PET-OMAD-S (machine-learned potential) gives MoRh2Zn (P4/mmm) a formation enthalpy of -0.32 eV per atom.

r2SCAN+SOC gives Al$_6$Cu$_2$Ru (No. 164) (remark: doubtful: it includes the strain energy of another functional's geometry) a formation enthalpy of -0.26 eV per atom.

WC predicts that Si$_6$TaVW (No. 42) (remark: doubtful: it includes the strain energy of another functional's geometry) has a formation enthalpy of -0.46 eV per atom.

PBEsol gives AgAl$_{10}$Cu$_2$Pt$_3$ (No. 38) a formation enthalpy of -0.35 eV per atom.

r2SCAN+D3(BJ) gives AgBr$_4$Cs$_2$Li (No. 99) a formation enthalpy of -1.72 eV per atom.

r2SCAN gives S$_3$SnZr (No. 62) a formation enthalpy of -1.30 eV per atom.

PBEsol gives AlFe$_2$GaH$_{12}$K$_2$ (No. 5) a formation enthalpy of -0.20 eV per atom.

HSE06 predicts that Ca3MgHg4As4 (P1) has a formation enthalpy of -0.61 eV per atom.

PBEsol gives Ga$_3$InSe$_4$Te$_2$ (No. 8) a formation enthalpy of -0.42 eV per atom.

HSE06 gives La$_3$PtTe$_2$ (No. 139) (remark: doubtful: it includes the strain energy of another functional's geometry) a formation enthalpy of -1.59 eV per atom.

optB86b-vdW gives Ga$_3$Ir$_2$NiTi$_3$ (No. 189) (remark: doubtful: it includes the strain energy of another functional's geometry) a formation enthalpy of -0.76 eV per atom.

mBEEF gives As$_2$B$_2$GaSb (No. 44) (remark: doubtful: it includes the strain energy of another functional's geometry) a formation enthalpy of 0.08 eV per atom.

LDA predicts that Rb$_3$S$_2$Se$_2$Ta (No. 42) has a formation enthalpy of -1.33 eV per atom.

PET-OMAD-S (machine-learned potential) predicts that Au$_8$Ir (No. 139) has a formation enthalpy of 0.14 eV per atom.

LDA gives BiS$_3$Sb$_2$ScTe$_3$ (No. 6) (remark: doubtful: it includes the strain energy of another functional's geometry) a formation enthalpy of -0.59 eV per atom.

rSCAN predicts that Cs2PbCd2Se4 (C2/m) (remark: doubtful: it includes the strain energy of another functional's geometry) has a formation enthalpy of -0.98 eV per atom.

PBEsol predicts that Cu8In6Sn6BiSb3 (Pm) has a formation enthalpy of 0.01 eV per atom.

PBEsol+D3(BJ) gives strontium digermanide (SrGe$_2$) (No. 166) (remark: doubtful: it includes the strain energy of another functional's geometry) a formation enthalpy of -0.62 eV per atom.

PET-OMat-S (machine-learned potential) gives nickel arsenide sulfide (NiAsS) (No. 29) a formation enthalpy of -0.34 eV per atom.

N12 predicts that Al$_3$Cu$_4$GaSe$_2$Te$_6$ (No. 1) (remark: doubtful: it includes the strain energy of another functional's geometry) has a formation enthalpy of -0.27 eV per atom.

HSE06 gives Al$_2$NiSr (No. 160) (remark: doubtful: it includes the strain energy of another functional's geometry) a formation enthalpy of -0.37 eV per atom.

mBEEF predicts that In$_3$S$_2$SeTe (No. 2) (remark: doubtful: it includes the strain energy of another functional's geometry) has a formation enthalpy of -0.44 eV per atom.

HSE06 predicts that CaO$_6$Sr$_3$Y$_2$ (No. 8) has a formation enthalpy of -2.80 eV per atom.

PET-OMat-S (machine-learned potential) gives Fe$_7$Pt$_6$ (No. 166) a formation enthalpy of -0.12 eV per atom.